Calculated properties

With r²SCAN+rVV10//rev-vdW-DF2, we obtain for the reaction Mo((CH3)3CN)2(N(CH3)2)2* → Mo((CH3)3CN)2(N(CH3)2)* + N(CH3)2* on Si-terminated tetragonal MoSi2(112) precovered with 19.4 Mo per nm² (1.65 nm² cell) (remark: the same calculation in rev-vdW-DF2 missed its lab check on clean surfaces' barriers; an adsorbed state may be short-lived; no saddle, as the path falls straight to the products) a proposed-path barrier height above the adsorbed initial state of 0.00 eV.